| formula | system | functional | remark | result |
|---|---|---|---|---|
| Ru(cod)(CO)3 adsorbed on Ru(0001) precovered with 7.5 NH per nm² | 1.59 nm² cell, cod: 1,5-cyclooctadiene | rev-vdW-DF2 | this method missed its lab check on clean surfaces; it may split as it lands; the layer has a lower arrangement that the search missed | adsorption energy ΔE_ads (exothermic negative) -3.17 eV |
| vacuum-separated Hf0.5Zr0.5O2 (201) slab containing 8 cation planes and constructed from the antipolar orthorhombic structure (space group Pbca) | indexed with a = 10.0 Å, b = 5.2 Å, c = 5.1 Å, alternating Hf/Zr layers, coverage of 3 H2O per 75 Å² surface cell on each side | r2SCAN+rVV10 | not checked against measurements; sensitive to the arrangement of H; the k-mesh can miss a band edge | higher of the two faces' vacuum levels minus the valence band edge energy 7.11 eV; ionization energy of the surface with the lower vacuum level 6.76 eV; electron affinity of the surface with the higher vacuum level 2.67 eV; EA (lower-vacuum-level face) 2.32 eV; calculated VBM–CBM gap (counting any surface states) 4.44 eV |
| P6_3mc ZnO with a substitutional Y_Zn concentration of 5.9×10²⁰ cm⁻³ (1.39% of Zn sites) | neutral dopants on a regular lattice, r2SCAN cell of the dopant-free crystal, SOC off | TASK on r2SCAN geometries | the same calculation in HSE06 missed its lab check | calculated E_g(doped) − E_g(undoped), taken between host-like band edges 0.005 eV |
| aluminum arsenide | O_{As}–H_{i} pair, charge 0, atom: As with 4 Al at 2.47 to 2.50 Å, 3.8 Å from the defect | HSE06 ΔSCF on r2SCAN geometries | such values missed their lab check; one k-point can split like atoms by about 0.3 eV | ΔE_B(As 3d) relative to the perfect crystal 0.12 eV |
| subsurface B interstitial in Rh(110) | 1.6 B/nm², most stable site at a depth of 2.15–4.3 Å | RPBE on rescaled rev-vdW-DF2 geometries | the same calculation in rev-vdW-DF2 missed its lab check on pure metals | ΔE_abs for BH3(g) → B(abs) + 3/2 H2(g) (negative if exothermic) -1.00 eV; ΔE vs. B(ads) 0.55 eV |
| doubly H-occupied O vacancy in amorphous gallium zinc oxide (Ga/Zn = 1/5) | averaged over sites | HISS + transition-state theory with r2SCAN prefactors | a learned potential made the glass; not checked against measurements | log10 of the rate per second for two metal-bound H converting to H2, lowest-barrier path, charge 0, at 100 °C -17.5; log10 of the rate per second for two metal-bound H converting to H2, lowest-barrier path, charge 0, at 250 °C -8.4; log10 of the rate per second for two metal-bound H converting to H2, lowest-barrier path, charge 0, at 400 °C -3.4 |
| reaction MoO2(acac)2* → MoO2(acac)* + acac* on Mo(321) precovered with 5.4 CH3 per nm² | 1.67 nm² cell, acac: acetylacetonate | harmonic transition-state theory on rev-vdW-DF2 | this method missed its lab check on clean surfaces' barriers; the layer rearranges into a higher form than its reference, and a lower one may exist; the barrier may be far too high, as the path may not begin at the reactant's lowest pose; the search may have missed a lower arrangement of the layer; DFT didn't follow the whole path; may be too fast, as any rise to the separated fragments isn't counted | log10(k_1/s⁻¹), forward step, T = 200 °C -2.3; log10(k_1/s⁻¹), forward step, T = 300 °C 0.4; log10(k_1/s⁻¹), forward step, T = 400 °C 2.3 |
| (101) surface of α-cristobalite SiO2 with 4.9 Q³ silanols/nm² | band of the Si-O stretch of OH bonded to Hf and Si (one mode per cell) at the reacting site before the step O-HfCl3* + MeNH2 → O-HfCl2(NHMe)* + HCl (earlier: HfCl4 binds at O-H and loses Cl as HCl), 1.6 nm² supercell | DFT (PBEsol) | not checked against measurements; less sure, as it couples to atoms that were held | surface-normal component of the infrared intensity per cell 27 km/mol |
| argutite (germanium dioxide) | K_{Ge}, chemical potentials referenced to the elemental phases | r2SCAN with HSE06 band edges + a polaron self-interaction correction | not converged with the cell's size; not checked against measurements | formation energy (E_F = E_g/2) 9.78 eV; defect charge state q (E_F at midgap) -2 e |
| In vacancy with 3 added H atoms near the amorphous HfO2/amorphous In2O3 interface | 3.0 Å into the a-In2O3 from interface 1 | TASK | one site in one model; the glass itself may hold the carrier; includes a wider rearrangement of the stack; an unsure charge correction; the same calculation in HSE06 missed its lab check | thermodynamic transition level ε(+6/+2) relative to the valence band maximum of amorphous In2O3 0.41 eV |
| amorphous InGaZnO_x (In/Ga/Zn molar ratio 3/2/1) | In atom (bonded to 6 O at 2.02 to 2.60 Å), melt-quench model no. 8, without defects | HSE06 on r2SCAN geometries | such values missed their lab check, which had only other elements; a learned potential made the glass | ¹¹⁵In quadrupolar coupling constant C_Q 331 MHz |
| amorphous Ga-Zn oxide (Ga:Zn = 2:1) | O atom (bonded to 3 Ga; 3.03 Å from the defect) at interstitial H (charge -1; as H on metal; nearest metals Ga at 1.6 Å, Zn at 2.5 Å, Zn at 3.0 Å, Zn at 3.1 Å and Zn at 3.2 Å) | LAK on r2SCAN geometries | such values missed their lab check; a learned potential made the glass; usually not the lowest form at this charge | ¹⁷O C_Q 3.89 MHz |
| solid Lu(phen)(acac)3 | molecular crystal, space group P21/c, 4 formula units per primitive cell, hypothetical packing copied from the Er analogue | rev-vdW-DF2 | - | ρ_calc 1.613 g/cm³; lattice constant along the unique axis 20.717 Å |
| In-Zn-O in the amorphous phase (In:Zn at. ratio 2:1) | In atom (bonded to 5 O; to 6 O without the defect; 2.61 Å from the defect) at an O vacancy (charge +2; the missing O was bonded to 3 In and 1 Zn; nearest metals In at 2.3 Å, In at 2.3 Å, In at 2.6 Å, Zn at 2.7 Å and In at 3.3 Å) | DFT (r2SCAN) | not checked against measurements; a learned potential made the glass; includes a lasting rearrangement of the glass; without the cell's charged background, about 0.2 eV higher per unit of positive charge; with the core hole its sign may differ | In 1s BE shift (initial state only) vs. mean In BE of the defect-free film 0.10 eV; initial-state In 1s core-level binding energy shift relative to the same atom in the defect-free structure 0.28 eV |
| single Ru atom adsorbed on W(211) | - | transition-state theory on PBEsol | the same calculation in r2SCAN+rVV10 missed its lab check on barriers; the prefactor is assumed, and may be tenfold off | per-path rate constant for adatom exchange with a surface atom at 25 °C 6.1e-20 s⁻¹; per-path rate constant for adatom exchange with a surface atom at 100 °C 1.4e-13 s⁻¹; per-path rate constant for adatom exchange with a surface atom at 250 °C 2.5e-06 s⁻¹; per-path rate constant for adatom exchange with a surface atom at 400 °C 0.026 s⁻¹ |
| near-interfacial O vacancy in the Al2O3/In0.5Ga0.5As(001) heterostructure (As-terminated substrate) | 1.3 Å into the amorphous Al2O3 from interface 2, the lower As-terminated (001) face of In0.5Ga0.5As against Al2O3, at a site bonded to 3 Al | TASK | one site in one model; one charge is only metastable; includes a wider rearrangement of the stack; not converged with the cell's size; the same calculation in HSE06 missed its lab check | +1/0 trap level above the In0.5Ga0.5As valence band edge -0.61 eV |
| missing gallium atom near the interface of amorphous Al2O3 grown on amorphous InGaZnO4 | 2.2 Å into the a-InGaZnO4 from interface 1 | TASK | one site in one model; a metastable level in HSE06; an unsure charge correction; the same calculation in HSE06 missed its lab check | thermodynamic transition level ε(-1/-2) relative to the valence band maximum of amorphous InGaZnO4 1.10 eV |
| hydroxylated α-Al2O3(0001) slab carrying 15.3 bridging OH groups per square nanometer of surface | Ga atom (in C4H10Ga; bonded to 2 C, and to 2 O of the surface) of the adsorbed product of the step O-H* + GaEt3 → O-GaEt2* + C2H6, surface coverage 0.73 nm⁻² | HSE06 ΔSCF on r2SCAN+rVV10 geometries | not checked against measurements; the product may have lower forms | Ga 2p3/2 core-level shift (CLS) vs. gas-phase TEGa Ga bonded to 3 C -1.60 eV |
| clean GaN(10-10) | gain peak (mostly the antisymmetric C-H stretch of CH3 bonded to N; the higher in wavenumber of 2 such) in the infrared difference spectrum (after less before, reacting groups only, field normal to the surface, 20 cm-1 line width) of the step SiMe3(NMe2) → SiMe3* + NMe2*, 1.0 nm² supercell | r2SCAN+rVV10 | the product may have lower forms | harmonic vibrational frequency 2988 cm⁻¹ |
| amorphous TiSi2O6 | one Cl2 molecule, at one cell's bottleneck, in a ring of 1 Ti, 5 Si and 6 O atoms, centred 1.86 Å from the nearest atom of the undisturbed glass, closest contact Cl to O 2.69 Å, at the transition state | r2SCAN+rVV10 | a learned potential made the glass; for the intact gas, which may also react with the glass | highest harmonic vibrational wavenumber of the guest in the rigid glass 520 cm⁻¹; 2nd highest harmonic eigenfrequency of the guest with the glass immobilised 260 cm⁻¹; 3rd highest harmonic vibrational wavenumber of the guest in the rigid glass 240 cm⁻¹; ω_harm of the guest (4th highest mode, fixed host) 220 cm⁻¹; ω_harm of the guest (5th highest mode, fixed host) 90 cm⁻¹ |
| amorphous InGaZnO_x (In/Ga/Zn molar ratio 1/4/1) | Ga atom (bonded to 5 O at 1.85 to 1.97 Å), melt-quench model no. 8, without defects | DFT (r2SCAN) | such values missed their lab check; a learned potential made the glass | ⁷¹Ga quadrupolar coupling constant C_Q 19.7 MHz; quadrupolar asymmetry parameter η_Q 0.03 |
| In-Ga-O in the amorphous phase (In:Ga at. ratio 1:2) | O atom (neighbours Ga at 1.83 Å (which has 4 O), In at 2.07 Å (4 O), In at 2.13 Å (6 O)), non-defective cell, melt-quench realization 1, spectrum broadened by 1 eV, photon energies calibrated using the experimental ZnO peak | r2SCAN with half a core hole | such values missed their lab check; a learned potential made the glass | O K-edge onset energy (σ = 0.25 Mb) 532.13 eV; O K-edge absorption centroid position in the 528–548 eV window 538.61 eV; 1st peak energy in O K-XANES (of 3 peaks) 533.9 eV; position of the 2nd of 3 oxygen K-edge absorption peaks 536.5 eV; O K-edge XANES peak position (peak 3 of 3) 540.1 eV |
| gaseous Au2(C10H17N2)2 (C10H17N2 has SMILES CC1(C)CC2CC(C)(C)[N-]C2=N1) | from the crystal with space group Pbca, 4 formula units per primitive cell | rev-vdW-DF2 | - | lowest harmonic vibrational frequency 22 cm⁻¹ |
| amorphous InGaZnO4 | O atom (bonded to 2 In and 2 Zn; 2.94 Å from the defect) at an O vacancy with one H 2.4 Å away (charge -1; as H on metal; the missing O was bonded to 3 In and 1 Ga; the metals nearest to the vacant site are Ga at 1.4 Å, In at 1.9 Å, In at 2.1 Å, In at 2.5 Å and Ga at 3.4 Å) | HSE06 on r2SCAN geometries | such values missed their lab check; a learned potential made the glass; it may ionize in a larger cell; metals trap two of the electrons, and in HSE06 such forms are almost never as stable as charge +1 | ¹⁷O C_Q 3.80 MHz |